crystal  symmetry  method  bulk modulus [GPa]
monoclinic GaPdNi$_{3}$La  P2/m, monoclinic  r²SCAN  136
cubic Pd$_{2}$MgLi  Fm$\bar{3}$m, cubic  r²SCAN  94
Na2AgSn2  I41/amd  r2SCAN+rVV10  40
Cd31CoO16Te16  C2  r²SCAN  67
SrMg6In4  P-6m2  r2SCAN+rVV10  43
cubic ordered W$_{0.875}$Mo$_{0.125}$  Im$\bar{3}$m, cubic  r²SCAN  313
clinopyroxene MnSrGe$_{2}$O$_{6}$  -  r2SCAN+U+rVV10  106
tetragonal SrHCl  P4/nmm, tetragonal  r²SCAN  43
trigonal MgSr$_{2}$BaSi$_{2}$O$_{8}$  P$\bar{3}$m1, trigonal  r²SCAN  110
LiSc3Te4  I4/mmm  r²SCAN  57
tetragonal Sn$_{2}$CdBeAs$_{4}$  I$\bar{4}$2m, tetragonal  r2SCAN+rVV10  65
MgMnSiO4  Pnma  r2SCAN+U  129
tetragonal Ga$_{2}$MgSiN$_{4}$  I$\bar{4}$2m, tetragonal  r2SCAN+rVV10  197
monoclinic LaAg$_{4}$In$_{3}$Se$_{8}$O$_{32}$  C2/m, monoclinic  r²SCAN  36
tetragonal RuNdGe  P4/nmm, tetragonal  r²SCAN  87
InSe3  P1  r2SCAN+rVV10  20
tetragonal InCuSiS$_{4}$  I$\bar{4}$, tetragonal  r²SCAN  47
Er2InTe  Cmcm  r²SCAN  67
monoclinic ordered GeSe$_{0.2}$S$_{0.8}$  P2$_{1}$/c, monoclinic  r2SCAN+rVV10  30
orthorhombic Cu$_{5}$Pt$_{2}$Mn  Pbam, orthorhombic  r²SCAN  180
cubic La$_{4}$Sb$_{3}$  I$\bar{4}$3d, cubic  r2SCAN+rVV10  60
Zr3TaSe8  R-3m  r2SCAN+D4  33
monoclinic Zr$_{5}$O$_{2}$  C2/c, monoclinic  r²SCAN  151
orthorhombic Cr$_{7}$C$_{3}$  Pnma, orthorhombic  GGA-PBEsol  335
cubic Bi$_{6}$Rh$_{7}$Ca$_{4}$  Im$\bar{3}$m, cubic  r²SCAN  97
tetragonal SnCa$_{3}$Te$_{4}$  P4/mmm, tetragonal  GGA-PBEsol  42
2H-LaBr$_{2}$  -  r2SCAN+rVV10  21
tetragonal Ga$_{5}$PtU  P4/mmm, tetragonal  r²SCAN  105
hexagonal V$_{3}$Sr$_{5}$O$_{13}$  P6$_{3}$/m, hexagonal  r2SCAN+rVV10  79
HoZnIn  P63/mmc  r²SCAN  73
Cs2LiScCl6  Fm-3m  r2SCAN+rVV10  28
orthorhombic Sn$_{4}$Ag$_{4}$Nd$_{3}$  Immm, orthorhombic  r²SCAN  78